When the recoil ejection of O from the surface of initially bare Al(100), then modified (added O: 6.3 per nm²) (kick along the outward normal to the O atom, which has 3 O-Al bonds to the surface and is outermost, 1.27 nm² cell at 0 K, one trajectory after a recoil of 11.14 eV) is calculated with r2SCAN molecular dynamics, the O kinetic energy perpendicular to the surface at 4.72 fs is 9.98 eV, the O kinetic energy perpendicular to the surface at 9.95 fs is 7.27 eV, the O kinetic energy perpendicular to the surface at 15.13 fs is 4.95 eV, the O kinetic energy perpendicular to the surface at 22.81 fs is 3.18 eV, the O kinetic energy perpendicular to the surface at 32.21 fs is 2.23 eV and the O kinetic energy perpendicular to the surface at 41.24 fs is 1.76 eV. We ran r2SCAN molecular dynamics on the recoil ejection of O from the surface of fluorinated bixbyite Y₂O₃(111), 3.1 bridge-bonded F per nm² (one trajectory with 12.23 eV imparted along the outward normal to O lying 1.78 Å below the uppermost atom and held to the surface by 4 O-Y bonds, 1.94 nm² surface cell at 0 K) and found that its O kinetic energy perpendicular to the surface at 4.48 fs is 11.59 eV, its O kinetic energy perpendicular to the surface at 9.16 fs is 10.18 eV, its O kinetic energy perpendicular to the surface at 13.35 fs is 8.50 eV, its O kinetic energy perpendicular to the surface at 19 fs is 6.20 eV, its O kinetic energy perpendicular to the surface at 25.59 fs is 4.51 eV and its O kinetic energy perpendicular to the surface at 31.81 fs is 3.63 eV.